First-principles data

Compound & Case & Functional & Remark & Result \\
\hline
InGaZnO$_{4}$:Lu (R3m, 11.1% substitution on the Zn site, [Lu] = 1.4×10²¹ cm⁻³) & Ga and Zn on separate crystal planes, periodically arranged neutral dopants, cell fixed to the undoped r2SCAN one, spin-orbit interaction omitted & LAK on r2SCAN geometries & not checked against measurements & rigid-band Fermi level above the CBM of the pristine host at the same electron density 1.309 eV; DOS(E$_{F}$) of the pristine host under equivalent rigid-band electron doping 2.1e+21 per eV per cm³ \\
ZnO:Ta (P6_3mc, N_Ta = 5.9×10²⁰ cm⁻³, substitutional on 1.39% of the Zn sublattice) & neutral impurities periodically arranged on sites of 3m symmetry, undoped crystal's r2SCAN cell dimensions, no spin-orbit interaction & r²SCAN & not checked against measurements; another form is close in energy, and other methods may prefer it & Fermi level relative to the conduction band minimum of the undoped host at the same electron concentration with a jellium background 0.872 eV \\
MgZnO$_{2}$ (space group 26, Pmc2₁) with an In concentration of 6.6×10²⁰ cm⁻³ on Zn sites (3.12% of them) & non-SOC calculation, ordered alloy host at its undoped r2SCAN lattice constants, periodic neutral impurity array & r²SCAN & not checked against measurements & rigid-band Fermi level above the CBM of the pristine host at the same electron density 0.752 eV; DOS(E$_{F}$) of the pristine host under equivalent rigid-band electron doping 1.6e+21 per eV per cm³ \\
ZnO:Lu (P6_3mc, N_Lu = 5.9×10²⁰ cm⁻³, substitutional on 1.39% of the Zn sublattice) & periodically repeated neutral dopants, lattice constants fixed at the undoped r2SCAN values, no SOC & r²SCAN & not checked against measurements & Fermi energy E$_{F}$ above the conduction-band minimum (CBM) 0.860 eV \\
α-Ga$_{2}$O$_{3}$ (R-3c) with H/(H+O) = 2.08% (1.3×10²¹ cm⁻³) & periodically repeated neutral dopants, lattice constants fixed at the undoped r2SCAN values, no SOC & HSE06 on r2SCAN geometries & not checked against measurements & rigid-band Fermi level above the CBM of the pristine host at the same electron density 1.294 eV; DOS(E$_{F}$) of the pristine host under equivalent rigid-band electron doping 1.9e+21 per eV per cm³ \\
Si$_{3}$Ge (space group P-4m2) in which As replaces 1.04% of the Si atoms (3.8×10²⁰ cm⁻³) & ordered alloy host, neutral dopants in a periodic supercell, site with 2 Si and 2 Ge neighbors, lattice fixed at undoped r2SCAN values, C$_{2v}$ site, without spin-orbit coupling & HSE06 on r2SCAN geometries & not checked against measurements; another form is close in energy, and other methods may prefer it & rigid-band Fermi level above the CBM of the pristine host at the same electron density 0.297 eV; DOS(E$_{F}$) of the pristine host under equivalent rigid-band electron doping 3e+21 per eV per cm³ \\
wurtzite CdSe (P63mc) with Cl on 1.39% of the Se sites (2.4×10²⁰ cm⁻³) & periodic array of neutral dopants, at the undoped r2SCAN+rVV10 lattice, no spin-orbit coupling & LAK on r2SCAN geometries & not checked against measurements & Fermi level relative to the conduction band minimum of the undoped host at the same electron concentration with a jellium background 0.740 eV \\
hexagonal wurtzite CdS (P6₃mc) containing 2.8×10²⁰ Br per cm³ on S sites, 1.39% of them & periodically repeated neutral impurity, at the pure host's r2SCAN+rVV10 lattice constants, SOC not included & r²SCAN & not checked against measurements & rigid-band Fermi level above the CBM of the pristine host at the same electron density 0.679 eV; DOS(E$_{F}$) of the pristine host under equivalent rigid-band electron doping 8.2e+20 per eV per cm³ \\
BAs (space group F-43m) doped with Se to 2.3×10²¹ cm⁻³ (6.25% substitution of As) & periodically repeated neutral dopants, lattice constants fixed at the undoped r2SCAN values, no SOC & HSE06 on r2SCAN geometries & not checked against measurements & rigid-band Fermi level above the CBM of the pristine host at the same electron density 0.450 eV; DOS(E$_{F}$) of the pristine host under equivalent rigid-band electron doping 9.2e+21 per eV per cm³ \\
Y-doped cubic SrTiO$_{3}$ (Pm-3m) with 12.5% of the Sr sites substituted (2.1×10²¹ cm⁻³) & periodically repeated neutral dopants, lattice constants fixed at the undoped r2SCAN values, no SOC & HSE06 on r2SCAN geometries & not checked against measurements; forms that distort the whole host were lower & Fermi level relative to the conduction band minimum of the undoped host at the same electron concentration with a jellium background 0.262 eV \\
Zn-site-doped ZnO (P63mc, [P]/([P]+[Zn]) = 2.78%, N_P = 1.2×10²¹ cm⁻³) & neutral-dopant supercell, cell held at the pristine r2SCAN lattice, mirror-only site symmetry, spin-orbit coupling omitted & TASK on r2SCAN geometries & not checked against measurements; another form is close in energy, and other methods may prefer it & Fermi level relative to the conduction band minimum of the undoped host at the same electron concentration with a jellium background 1.150 eV \\
N-site-doped AlN (P63mc, [O]/([O]+[N]) = 6.25%, N_O = 3.0×10²¹ cm⁻³) & periodically repeated neutral dopants, lattice constants fixed at the undoped r2SCAN values, no SOC & r²SCAN & not checked against measurements; the Fermi level is uncertain; the sampled k-points may miss some valleys & Fermi energy E$_{F}$ above the conduction-band minimum (CBM) 1.460 eV \\